compound, space group, functional, result
Y2Pd4AlSi3, "P-4m2, No. 115", r2SCAN, average QTAIM atomic volume of Y 15.3 Å^3; average QTAIM atomic volume of Pd 22.0 Å^3; average QTAIM atomic volume of Al 7.7 Å^3; average QTAIM atomic volume of Si 15.6 Å^3
Hf6PtSb2, "P-62m, No. 189", r2SCAN, average QTAIM atomic volume of Hf 17.4 Å^3; average QTAIM atomic volume of Pt 26.9 Å^3; average QTAIM atomic volume of Sb 29.5 Å^3
Na3ErY2S6, "C2/m, No. 12", r2SCAN, average QTAIM atomic volume of Na 9.3 Å^3; average QTAIM atomic volume of Er 14.7 Å^3; average QTAIM atomic volume of Y 14.3 Å^3; average QTAIM atomic volume of S 33.1 Å^3
FeNi3, Pmmm, r2SCAN, average QTAIM atomic volume of Fe 10.4 Å^3; average QTAIM atomic volume of Ni 11.0 Å^3
BaAgZn2, "R3m, No. 160", r2SCAN, average QTAIM atomic volume of Ba 31.9 Å^3; average QTAIM atomic volume of Ag 26.7 Å^3; average QTAIM atomic volume of Zn 21.9 Å^3
NbNiRuGa, I-4m2, r2SCAN, average QTAIM atomic volume of Nb 12.9 Å^3; average QTAIM atomic volume of Ni 12.6 Å^3; average QTAIM atomic volume of Ru 17.4 Å^3; average QTAIM atomic volume of Ga 12.8 Å^3
La2CuAu3Ge4, "P-4m2, No. 115", r2SCAN, average QTAIM atomic volume of La 22.2 Å^3; average QTAIM atomic volume of Cu 15.5 Å^3; average QTAIM atomic volume of Au 23.8 Å^3; average QTAIM atomic volume of Ge 18.3 Å^3
Ta5W4Mo, P4/mmm, r2SCAN, average QTAIM atomic volume of Ta 14.9 Å^3; average QTAIM atomic volume of W 19.0 Å^3; average QTAIM atomic volume of Mo 17.7 Å^3
MgSn2Sb2, Cmc21, r2SCAN+rVV10, average QTAIM atomic volume of Mg 7.9 Å^3; average QTAIM atomic volume of Sn 28.3 Å^3; average QTAIM atomic volume of Sb 38.9 Å^3
Ca2RhIrSb2, Ibam, r2SCAN, average QTAIM atomic volume of Ca 14.5 Å^3; average QTAIM atomic volume of Rh 19.7 Å^3; average QTAIM atomic volume of Ir 22.4 Å^3; average QTAIM atomic volume of Sb 32.5 Å^3
Rh2Pt8Sn, C2/m, r2SCAN, average QTAIM atomic volume of Rh 13.7 Å^3; average QTAIM atomic volume of Pt 16.2 Å^3; average QTAIM atomic volume of Sn 13.0 Å^3
Y5Co2In4, "Pbam, No. 55", r2SCAN, average QTAIM atomic volume of Y 17.3 Å^3; average QTAIM atomic volume of Co 22.4 Å^3; average QTAIM atomic volume of In 31.9 Å^3